With RPBE//rev-vdW-DF2, we obtain for CH$_3$CH$_2$CH$_2$CH* → CH$_3$CH$_2$CH$_2$C* + H* on Rh(100) (remark: not checked against measurements) a reaction energy (each species adsorbed separately) of -0.71 eV.

Calculations on Ti on Zr's site in monoclinic ZrO2 (P21/c) (net spin 1 μB at charge -1 and 2 μB at charge -2) with HSE06 + one-dimensional multiphonon theory (remark: such values missed their lab check badly, and real capture can be far faster) yield a direct multiphonon capture cross-section at 300 K (electron capture at charge -1) of 5.7e-18 cm², a direct multiphonon capture cross-section at 150 K (electron capture at charge -1) of 5.5e-19 cm², a direct multiphonon capture cross-section at 450 K (electron capture at charge -1) of 2.3e-17 cm², a direct multiphonon capture coefficient at 300 K (electron capture at charge -1) of 3.8e-11 cm³/s and an activation energy of the capture cross-section near 300 K (electron capture at charge -1) of 0.09 eV.